DFT results

With r2SCAN+rVV10 with HSE06 band edges, we obtain for tetragonal MnAl(001)/cubic ZnSe(100) (remark: this method failed a lab check: a barrier's change between two metals on one substrate) an electron barrier of 1.28 eV and a hole barrier of 1.06 eV.
Calculations on orthorhombic HfSi(001)/monoclinic HfO2(10-1), coincidence cell 2 with r2SCAN+rVV10 with HSE06 band edges (remark: this method failed a lab check: a barrier's change between two metals on one substrate) yield an electron barrier of 0.970 eV and a hole barrier of 4.70 eV.
With r2SCAN with HSE06 band edges, we obtain for NiSi2 deposited on BeTe(001) (remark: this method failed a lab check: a barrier's change between two contacts on one III–V crystal; this method failed a lab check: a barrier's change between two nitrides or other such compounds on Si or Ge) an electron barrier of 1.42 eV and a hole barrier of 0.987 eV.
With r2SCAN+rVV10 with HSE06 band edges, we obtain for C2/m NbAs2(20-1) on Fd-3m C(110) (remark: this method failed a lab check: a barrier's change between two metals on one substrate) an electron barrier of 4.00 eV and a hole barrier of 1.30 eV.